| crystal | system | functional | remark | total outer-water charge (IAO) [e] |
|---|---|---|---|---|
| aqueous [Ti(H3SiO4)(OH)3(H2O)2] | octahedral, singlet, ligand bound by 1 O, protonated at O ×3; ligand, in any protonation state: silicate | ωB97M-V/SMD//B3LYP-D4 with 12 explicit outer waters | - | 0.21 |
| [CdCl(OH)(H2O)4] species in an aqueous medium | octahedral, singlet | ωB97M-V/SMD//B3LYP-D4 with 12 explicit outer waters | - | 0.05 |
| [MoO2(C7H5O3)(OH)(H2O)] species in an aqueous medium | octahedral, singlet, ligand bound by 1 carboxyl O and 1 phenolic O, protonated at carboxyl O; ligand, in any protonation state: salicylate | ωB97M-V/SMD//B3LYP-D4 with 12 explicit outer waters | - | 0.24 |
| aqueous [InCl3(OH)(H2O)2]⁻ | octahedral, singlet | ωB97M-V/SMD//B3LYP-D4 with 12 explicit outer waters | - | -0.04 |
| [Co(C4H4O5)(H2O)3] species in an aqueous medium | octahedral, quartet, ligand bound by 1 alcohol OH and 2 carboxyl O, protonated at coordinated alcohol O; ligand, in any protonation state: L-malate | ωB97M-V/SMD//B3LYP-D4 with 12 explicit outer waters | - | 0.06 |
| [TiCl5(H2O)]- (solvent: water) | octahedral, singlet | ωB97M-V/SMD//B3LYP-D4 with 12 explicit outer waters | - | 0.05 |
| [Al(NH2OH)(H2O)5]³⁺(aq) | octahedral, singlet, ligand bound by 1 O on N, protonated at amine N; ligand, in any protonation state: hydroxylamine | ωB97M-V/SMD//B3LYP-D4 with 12 explicit outer waters | - | 0.86 |
| aqueous [RuOF5]⁻ | octahedral, singlet | ωB97M-V/SMD//B3LYP-D4 with 12 explicit outer waters | a closed shell was kept, though an open one is lower | -0.12 |
| [MgCl(H2O)5]⁺ cation in water | octahedral, singlet | ωB97M-V/SMD//B3LYP-D4 with 12 explicit outer waters | - | 0.38 |
| [Ce(HO2)(OH)(H2O)5]⁺ cation in water | dodecahedral, doublet, ligand bound by 1 O and 1 OH, protonated at coordinated O; ligand, in any protonation state: peroxide | ωB97M-V/SMD//B3LYP-D4 with 12 explicit outer waters | - | 0.17 |
| [MoO2(C6H5O2)(OH)(H2O)] species in an aqueous medium | octahedral, singlet, ligand bound by 1 phenolic O and 1 phenolic OH, protonated at coordinated phenolic O; ligand, in any protonation state: catecholate | ωB97M-V/SMD//B3LYP-D4 with 12 explicit outer waters | - | 0.23 |
| aqueous species Ba(C2H4O7P2)(H2O)4²⁻ | capped trigonal prismatic, singlet, ligand bound by 3 phosphoryl O, protonated at alcohol O; ligand, in any protonation state: 1-hydroxyethane-1,1-diphosphonate | ωB97M-V/SMD//B3LYP-D4 with 12 explicit outer waters | - | -0.64 |